Relaxed structures from a DFT study of the reaction Si-H* + Zr(NEtMe)4 → Si-NEtMe* + ZrH(NEtMe)3 (ligand's swap with surface hydrogen) on Si(100)-(2×1), with one H on each dimer atom

They can include metastable forms, forms that only their symmetry keeps from distorting, and reference structures, such as a clean host or a free molecule. Many lattices were held, and may come from another functional. Learned potentials proposed many of the starting structures, and made any amorphous part.

A slab (12 C, 56 H, 4 N, 56 Si and 1 Zr atoms), relaxed in r2SCAN+rVV10 with the first 32 atoms held:
129
Lattice="10.8715 0 0 0 10.8715 0 0 0 32.5" pbc="T T F"
H 0.806 0.806 6.006
H 6.239 0.804 6
H 1.912 1.912 6.006
H 7.35 1.914 6
H 3.524 3.524 6.006
H 8.957 3.522 6
H 4.63 4.63 6.006
H 10.068 4.632 6
H 0.804 6.239 6
H 6.242 6.242 6.006
H 7.348 7.348 6.006
H 1.914 7.35 6
H 3.522 8.957 6
H 8.959 8.959 6.006
H 4.632 10.068 6
H 10.066 10.066 6.006
Si 0 0 6.928
Si 5.436 0 6.928
Si 2.718 2.718 6.928
Si 8.154 2.718 6.928
Si 0 5.436 6.928
Si 5.436 5.436 6.928
Si 2.718 8.154 6.928
Si 8.154 8.154 6.928
Si 4.077 1.359 8.287
Si 9.513 1.359 8.287
Si 1.359 4.077 8.287
Si 6.795 4.077 8.287
Si 4.077 6.795 8.287
Si 9.513 6.795 8.287
Si 1.359 9.513 8.287
Si 6.795 9.513 8.287
Si 8.13 0.026 9.641
Si 5.462 2.691 9.64
Si 10.848 2.741 9.643
Si 8.178 5.412 9.642
Si 2.696 5.458 9.641
Si 0.02 8.132 9.642
Si 5.413 8.176 9.642
Si 2.742 10.848 9.642
Si 1.358 1.358 10.914
Si 4.079 4.071 10.907
Si 6.797 6.794 10.914
Si 9.511 9.517 10.914
Si 6.798 1.361 11.084
Si 9.512 4.075 11.084
Si 1.356 6.794 11.076
Si 4.078 9.512 11.081
Si 0.001 0 12.231
Si 2.718 2.718 12.223
Si 5.443 5.422 12.22
Si 8.148 8.163 12.227
Si 5.439 -0.001 12.48
Si 8.156 2.718 12.491
Si 0 5.436 12.48
Si 2.712 8.152 12.473
Si 9.593 1.28 13.727
Si 4.002 1.436 13.71
Si 1.437 3.999 13.718
Si 6.721 4.154 13.734
Si 4.148 6.704 13.691
Si 9.436 6.881 13.708
Si 6.868 9.439 13.731
Si 1.282 9.587 13.722
Si 2.221 0.503 14.932
Si 0.52 2.206 14.938
Si 4.924 3.219 14.937
Si 3.229 4.928 14.934
Si 7.648 5.963 14.928
Si 5.921 7.635 14.913
Si 10.362 8.662 14.942
Si 8.662 10.367 14.948
H 2.61 0.121 16.321
H 0.164 2.591 16.336
H 5.282 2.816 16.328
H 2.858 5.317 16.328
H 8.054 5.645 16.326
H 5.479 7.96 16.296
H 10.737 8.277 16.336
H 8.296 10.762 16.341
H 7.857 2.988 16.435
H 5.703 10.569 16.503
H 7.299 8.849 17.369
H 8.8 1.912 17.47
C 8.278 2.886 17.452
H 6.251 4.513 17.521
H 9.055 3.66 17.567
C 5.459 10.736 17.569
H 5.096 0.895 17.657
H 0.115 0.256 17.824
H 4.616 10.072 17.814
C 7.127 9.177 18.41
N 6.606 10.533 18.426
H 1.572 0.989 18.523
N 7.263 2.951 18.482
C 6.592 4.228 18.533
H 5.242 8.103 18.658
C 0.641 0.465 18.763
H 7.307 5.018 18.829
H 8.115 9.177 18.886
H 6.677 7.161 19.063
C 6.234 8.16 19.115
H 10.447 2.276 19.205
H 4.663 3.481 19.153
H 0.907 10.379 19.219
Zr 7.418 1.194 19.545
C 5.402 4.224 19.473
H 4.92 5.205 19.483
C 10.637 1.308 19.686
N 9.366 0.697 20.015
H 6.105 8.429 20.168
H 4.64 0.223 20.364
H 5.701 3.973 20.493
H 9.998 9.581 20.496
H 0.326 1.531 20.612
C 9.479 10.449 20.93
N 6.207 1.334 21.221
H 8.481 10.1 21.235
C 4.875 0.765 21.284
H 4.108 1.545 21.426
H 7.921 3.448 21.532
H 10.016 10.729 21.852
H 4.771 0.056 22.123
H 8.692 2.032 22.267
C 6.525 2.054 22.438
C 7.874 2.751 22.378
H 5.738 2.807 22.634
H 6.502 1.371 23.307
H 8.052 3.328 23.289

A slab (3 C, 31 H, 1 N and 56 Si atoms), relaxed in r2SCAN+rVV10 with the first 32 atoms held:
91
Lattice="10.8715 0 0 0 10.8715 0 0 0 32.5" pbc="T T F"
H 0.806 0.806 6.005
H 6.239 0.804 6
H 1.912 1.912 6.005
H 7.35 1.914 6
H 3.524 3.524 6.005
H 8.957 3.522 6
H 4.63 4.63 6.005
H 10.068 4.632 6
H 0.804 6.239 6
H 6.242 6.242 6.005
H 7.348 7.348 6.005
H 1.914 7.35 6
H 3.522 8.957 6
H 8.959 8.959 6.005
H 4.632 10.068 6
H 10.066 10.066 6.005
Si 0 0 6.928
Si 5.436 0 6.928
Si 2.718 2.718 6.928
Si 8.154 2.718 6.928
Si 0 5.436 6.928
Si 5.436 5.436 6.928
Si 2.718 8.154 6.928
Si 8.154 8.154 6.928
Si 4.077 1.359 8.287
Si 9.513 1.359 8.287
Si 1.359 4.077 8.287
Si 6.795 4.077 8.287
Si 4.077 6.795 8.287
Si 9.513 6.795 8.287
Si 1.359 9.513 8.287
Si 6.795 9.513 8.287
Si 8.13 0.023 9.643
Si 5.46 2.693 9.641
Si 10.848 2.741 9.641
Si 8.176 5.414 9.641
Si 2.695 5.458 9.641
Si 0.023 8.13 9.64
Si 5.414 8.178 9.642
Si 2.741 10.849 9.64
Si 1.358 1.358 10.912
Si 4.078 4.075 10.912
Si 6.799 6.799 10.915
Si 9.511 9.51 10.913
Si 6.793 1.357 11.083
Si 9.508 4.073 11.078
Si 1.358 6.794 11.078
Si 4.081 9.518 11.077
Si 2.719 2.716 12.226
Si 5.438 5.436 12.222
Si 8.154 8.159 12.235
Si 0 10.868 12.225
Si 8.153 2.713 12.484
Si 10.868 5.431 12.473
Si 2.723 8.157 12.468
Si 5.441 10.868 12.485
Si 9.59 1.274 13.72
Si 4.002 1.436 13.722
Si 1.429 3.998 13.711
Si 6.716 4.155 13.72
Si 4.155 6.723 13.705
Si 9.44 6.865 13.715
Si 6.888 9.45 13.734
Si 1.289 9.588 13.709
Si 2.21 0.506 14.934
Si 0.507 2.209 14.934
Si 4.908 3.248 14.93
Si 3.21 4.945 14.918
Si 7.645 5.946 14.935
Si 5.942 7.65 14.925
Si 10.389 8.64 14.929
Si 8.701 10.36 14.983
H 7.717 1.831 15.932
H 2.589 0.123 16.328
H 0.133 2.593 16.327
H 5.252 2.911 16.342
H 2.839 5.32 16.315
H 8.019 5.568 16.332
H 5.547 8.006 16.321
H 10.797 8.249 16.312
N 8.367 10.843 16.612
H 6.498 0.927 16.828
C 7.573 1.181 16.807
H 8.609 8.889 17.358
C 8.141 9.835 17.64
H 7.067 9.649 17.795
C 7.939 1.959 18.061
H 8.999 2.223 18.052
H 7.352 2.88 18.11
H 8.576 10.143 18.597
H 7.732 1.387 18.969

A slab (3 C, 31 H, 1 N and 56 Si atoms), relaxed in r2SCAN+rVV10 with the first 32 atoms held:
91
Lattice="10.8715 0 0 0 10.8715 0 0 0 32.5" pbc="T T F"
H 0.806 0.806 6.005
H 6.239 0.804 6
H 1.912 1.912 6.005
H 7.35 1.914 6
H 3.524 3.524 6.005
H 8.957 3.522 6
H 4.63 4.63 6.005
H 10.068 4.632 6
H 0.804 6.239 6
H 6.242 6.242 6.005
H 7.348 7.348 6.005
H 1.914 7.35 6
H 3.522 8.957 6
H 8.959 8.959 6.005
H 4.632 10.068 6
H 10.066 10.066 6.005
Si 0 0 6.928
Si 5.436 0 6.928
Si 2.718 2.718 6.928
Si 8.154 2.718 6.928
Si 0 5.436 6.928
Si 5.436 5.436 6.928
Si 2.718 8.154 6.928
Si 8.154 8.154 6.928
Si 4.077 1.359 8.287
Si 9.513 1.359 8.287
Si 1.359 4.077 8.287
Si 6.795 4.077 8.287
Si 4.077 6.795 8.287
Si 9.513 6.795 8.287
Si 1.359 9.513 8.287
Si 6.795 9.513 8.287
Si 8.129 0.024 9.642
Si 5.46 2.692 9.642
Si 10.849 2.74 9.641
Si 8.177 5.412 9.64
Si 2.695 5.457 9.64
Si 0.023 8.13 9.64
Si 5.413 8.18 9.64
Si 2.74 10.85 9.643
Si 1.356 1.358 10.918
Si 4.076 4.073 10.913
Si 6.798 6.8 10.909
Si 9.512 9.512 10.911
Si 6.793 1.356 11.085
Si 9.507 4.069 11.077
Si 1.36 6.794 11.076
Si 4.085 9.521 11.079
Si 10.861 0.001 12.23
Si 2.72 2.713 12.232
Si 5.437 5.44 12.216
Si 8.154 8.159 12.227
Si 8.155 2.708 12.486
Si 10.869 5.428 12.466
Si 2.724 8.16 12.464
Si 5.446 10.868 12.495
Si 9.575 1.265 13.741
Si 4.004 1.437 13.734
Si 1.424 3.996 13.711
Si 6.717 4.158 13.708
Si 4.155 6.727 13.701
Si 9.44 6.862 13.701
Si 6.896 9.442 13.739
Si 1.292 9.591 13.701
Si 2.204 0.507 14.937
Si 0.499 2.208 14.937
Si 4.906 3.266 14.921
Si 3.203 4.953 14.912
Si 7.651 5.941 14.926
Si 5.948 7.64 14.924
Si 10.404 8.624 14.917
Si 8.701 10.334 15.017
H 7.209 1.52 16.018
H 2.569 0.119 16.333
H 0.132 2.589 16.333
H 5.265 2.967 16.336
H 2.839 5.328 16.311
H 8.027 5.56 16.321
H 5.565 7.99 16.325
H 10.847 8.185 16.274
H 5.548 10.559 16.362
N 8.341 10.761 16.65
C 7.289 0.87 16.9
C 5.93 0.257 17.215
H 5.2 1.033 17.456
H 7.607 1.519 17.731
H 9.631 9.45 17.663
C 8.661 9.928 17.797
H 7.919 9.138 17.988
H 5.99 10.451 18.07
H 8.719 10.556 18.695

A slab (3 C, 31 H, 1 N and 56 Si atoms), relaxed in r2SCAN+rVV10 with the first 32 atoms held:
91
Lattice="10.8715 0 0 0 10.8715 0 0 0 32.5" pbc="T T F"
H 0.806 0.806 6.005
H 6.239 0.804 6
H 1.912 1.912 6.005
H 7.35 1.914 6
H 3.524 3.524 6.005
H 8.957 3.522 6
H 4.63 4.63 6.005
H 10.068 4.632 6
H 0.804 6.239 6
H 6.242 6.242 6.005
H 7.348 7.348 6.005
H 1.914 7.35 6
H 3.522 8.957 6
H 8.959 8.959 6.005
H 4.632 10.068 6
H 10.066 10.066 6.005
Si 0 0 6.928
Si 5.436 0 6.928
Si 2.718 2.718 6.928
Si 8.154 2.718 6.928
Si 0 5.436 6.928
Si 5.436 5.436 6.928
Si 2.718 8.154 6.928
Si 8.154 8.154 6.928
Si 4.077 1.359 8.287
Si 9.513 1.359 8.287
Si 1.359 4.077 8.287
Si 6.795 4.077 8.287
Si 4.077 6.795 8.287
Si 9.513 6.795 8.287
Si 1.359 9.513 8.287
Si 6.795 9.513 8.287
Si 8.13 0.023 9.642
Si 5.459 2.693 9.641
Si 10.848 2.74 9.641
Si 8.176 5.414 9.64
Si 2.695 5.458 9.641
Si 0.022 8.13 9.639
Si 5.415 8.177 9.642
Si 2.743 10.848 9.641
Si 1.359 1.356 10.912
Si 4.077 4.074 10.912
Si 6.799 6.798 10.915
Si 9.511 9.51 10.911
Si 6.794 1.359 11.083
Si 9.507 4.072 11.077
Si 1.358 6.795 11.077
Si 4.086 9.519 11.08
Si 2.717 2.716 12.226
Si 5.439 5.434 12.222
Si 8.152 8.161 12.233
Si 10.87 10.868 12.222
Si 8.153 2.713 12.484
Si 10.867 5.43 12.47
Si 2.725 8.158 12.466
Si 5.446 10.87 12.492
Si 9.584 1.267 13.717
Si 4 1.437 13.724
Si 1.425 3.998 13.711
Si 6.713 4.152 13.723
Si 4.155 6.725 13.703
Si 9.435 6.863 13.709
Si 6.894 9.448 13.742
Si 1.292 9.587 13.704
Si 2.204 0.508 14.931
Si 0.498 2.208 14.929
Si 4.898 3.253 14.933
Si 3.203 4.951 14.916
Si 7.643 5.945 14.934
Si 5.94 7.649 14.927
Si 10.402 8.625 14.925
Si 8.714 10.343 14.996
H 7.053 1.431 15.889
H 2.572 0.129 16.328
H 0.123 2.583 16.325
H 5.235 2.913 16.346
H 2.832 5.328 16.313
H 8.02 5.566 16.33
H 5.544 8.01 16.321
H 10.821 8.2 16.295
N 8.342 10.822 16.61
C 7.197 0.822 16.788
H 6.254 0.283 16.971
H 8.058 8.166 17.456
H 7.364 1.515 17.623
H 9.868 9.866 17.656
C 8.825 10.159 17.813
C 8.01 8.94 18.228
H 6.959 9.196 18.382
H 8.831 0.028 18.625
H 8.394 8.512 19.159

A slab (3 C, 31 H, 1 N and 56 Si atoms), relaxed in r2SCAN+rVV10 with the first 32 atoms held:
91
Lattice="10.8715 0 0 0 10.8715 0 0 0 32.5" pbc="T T F"
H 0.806 0.806 6.006
H 6.239 0.804 6
H 1.912 1.912 6.006
H 7.35 1.914 6
H 3.524 3.524 6.006
H 8.957 3.522 6
H 4.63 4.63 6.006
H 10.068 4.632 6
H 0.804 6.239 6
H 6.242 6.242 6.006
H 7.348 7.348 6.006
H 1.914 7.35 6
H 3.522 8.957 6
H 8.959 8.959 6.006
H 4.632 10.068 6
H 10.066 10.066 6.006
Si 0 0 6.928
Si 5.436 0 6.928
Si 2.718 2.718 6.928
Si 8.154 2.718 6.928
Si 0 5.436 6.928
Si 5.436 5.436 6.928
Si 2.718 8.154 6.928
Si 8.154 8.154 6.928
Si 4.077 1.359 8.287
Si 9.513 1.359 8.287
Si 1.359 4.077 8.287
Si 6.795 4.077 8.287
Si 4.077 6.795 8.287
Si 9.513 6.795 8.287
Si 1.359 9.513 8.287
Si 6.795 9.513 8.287
Si 8.131 0.023 9.643
Si 5.46 2.693 9.642
Si 10.849 2.74 9.642
Si 8.176 5.414 9.642
Si 2.696 5.458 9.642
Si 0.023 8.13 9.641
Si 5.415 8.178 9.642
Si 2.742 10.849 9.64
Si 1.36 1.358 10.913
Si 4.078 4.075 10.913
Si 6.8 6.799 10.916
Si 9.512 9.51 10.914
Si 6.794 1.357 11.084
Si 9.508 4.073 11.078
Si 1.359 6.794 11.079
Si 4.082 9.518 11.078
Si 2.72 2.716 12.228
Si 5.439 5.435 12.224
Si 8.154 8.16 12.238
Si 0.001 10.867 12.225
Si 8.154 2.713 12.484
Si 10.868 5.43 12.473
Si 2.724 8.157 12.469
Si 5.442 10.867 12.488
Si 9.591 1.273 13.719
Si 4.003 1.436 13.723
Si 1.429 3.998 13.712
Si 6.717 4.155 13.722
Si 4.156 6.724 13.707
Si 9.44 6.864 13.716
Si 6.889 9.451 13.74
Si 1.291 9.588 13.71
Si 2.21 0.506 14.936
Si 0.506 2.209 14.934
Si 4.908 3.248 14.932
Si 3.211 4.945 14.92
Si 7.646 5.946 14.937
Si 5.943 7.65 14.929
Si 10.392 8.639 14.929
Si 8.706 10.361 14.987
H 7.698 1.822 15.921
H 2.585 0.125 16.331
H 0.132 2.592 16.327
H 5.252 2.911 16.344
H 2.839 5.321 16.317
H 8.021 5.567 16.334
H 5.548 8.006 16.325
H 10.804 8.245 16.31
N 8.382 10.853 16.615
H 6.496 0.907 16.827
C 7.567 1.179 16.802
H 8.695 8.924 17.393
C 8.196 9.857 17.662
H 7.13 9.637 17.828
C 7.92 1.974 18.049
H 8.978 2.247 18.042
H 7.324 2.89 18.085
H 8.626 10.197 18.61
H 7.714 1.41 18.962

A slab (3 C, 31 H, 1 N and 56 Si atoms), relaxed in r2SCAN+rVV10 with the first 32 atoms held:
91
Lattice="10.8715 0 0 0 10.8715 0 0 0 32.5" pbc="T T F"
H 0.806 0.806 6.005
H 6.239 0.804 6
H 1.912 1.912 6.005
H 7.35 1.914 6
H 3.524 3.524 6.005
H 8.957 3.522 6
H 4.63 4.63 6.005
H 10.068 4.632 6
H 0.804 6.239 6
H 6.242 6.242 6.005
H 7.348 7.348 6.005
H 1.914 7.35 6
H 3.522 8.957 6
H 8.959 8.959 6.005
H 4.632 10.068 6
H 10.066 10.066 6.005
Si 0 0 6.928
Si 5.436 0 6.928
Si 2.718 2.718 6.928
Si 8.154 2.718 6.928
Si 0 5.436 6.928
Si 5.436 5.436 6.928
Si 2.718 8.154 6.928
Si 8.154 8.154 6.928
Si 4.077 1.359 8.287
Si 9.513 1.359 8.287
Si 1.359 4.077 8.287
Si 6.795 4.077 8.287
Si 4.077 6.795 8.287
Si 9.513 6.795 8.287
Si 1.359 9.513 8.287
Si 6.795 9.513 8.287
Si 8.129 0.023 9.642
Si 5.46 2.692 9.642
Si 10.849 2.74 9.641
Si 8.176 5.412 9.64
Si 2.696 5.457 9.64
Si 0.023 8.13 9.639
Si 5.413 8.18 9.64
Si 2.74 10.85 9.643
Si 1.355 1.358 10.919
Si 4.076 4.073 10.913
Si 6.798 6.799 10.909
Si 9.512 9.512 10.91
Si 6.793 1.356 11.084
Si 9.507 4.069 11.077
Si 1.36 6.794 11.076
Si 4.085 9.521 11.079
Si 10.86 0 12.231
Si 2.72 2.713 12.232
Si 5.436 5.44 12.216
Si 8.156 8.157 12.226
Si 8.154 2.708 12.485
Si 10.869 5.427 12.467
Si 2.724 8.16 12.465
Si 5.446 10.868 12.494
Si 9.575 1.265 13.743
Si 4.004 1.437 13.735
Si 1.424 3.996 13.711
Si 6.717 4.159 13.708
Si 4.155 6.727 13.701
Si 9.44 6.861 13.704
Si 6.897 9.442 13.735
Si 1.291 9.592 13.702
Si 2.203 0.507 14.938
Si 0.499 2.209 14.939
Si 4.906 3.267 14.921
Si 3.203 4.954 14.911
Si 7.65 5.941 14.928
Si 5.949 7.642 14.922
Si 10.405 8.624 14.92
Si 8.699 10.333 15.018
H 7.217 1.538 16.03
H 2.567 0.117 16.334
H 0.132 2.592 16.335
H 5.265 2.971 16.336
H 2.838 5.329 16.31
H 8.023 5.56 16.323
H 5.564 7.995 16.321
H 10.854 8.189 16.275
H 5.538 10.581 16.286
N 8.33 10.761 16.65
C 7.274 0.866 16.898
C 5.904 0.252 17.164
H 5.173 1.024 17.411
H 9.585 9.404 17.643
H 7.572 1.491 17.753
C 8.639 9.924 17.797
H 7.869 9.168 18.007
H 5.941 10.42 18
H 8.744 10.554 18.689

A free molecule (9 C, 25 H, 3 N and 1 Zr atoms), relaxed in r2SCAN+rVV10:
38
pbc="F F F"
H -0.668 0.225 -2.664
Zr -0.271 0.141 -0.794
C -3.275 0.768 -0.65
C -2.616 1.795 0.26
N -1.174 1.652 0.274
C -0.54 2.618 1.145
H -3.06 -0.256 -0.318
H -2.93 0.876 -1.685
H -4.36 0.882 -0.65
H -2.896 2.81 -0.069
H -3.018 1.688 1.284
H -0.761 3.652 0.837
H 0.545 2.487 1.14
H -0.885 2.511 2.186
C -1.38 -1.322 2.281
C -0.992 -2.342 1.225
N -0.537 -1.712 0.009
C -0.049 -2.654 -0.982
H -2.2 -0.687 1.934
H -0.535 -0.671 2.52
H -1.7 -1.821 3.198
H -0.195 -2.995 1.62
H -1.848 -3.008 1.015
H 0.306 -2.122 -1.883
H -0.83 -3.347 -1.327
H 0.796 -3.25 -0.603
C 3.856 -0.772 -0.967
C 2.81 -0.245 0.011
N 1.72 0.472 -0.619
C 2.093 1.738 -1.224
H 3.387 -1.418 -1.715
H 4.616 -1.352 -0.437
H 4.365 0.04 -1.491
H 3.304 0.409 0.75
H 2.379 -1.083 0.57
H 2.764 1.625 -2.086
H 2.58 2.408 -0.496
H 1.198 2.261 -1.597
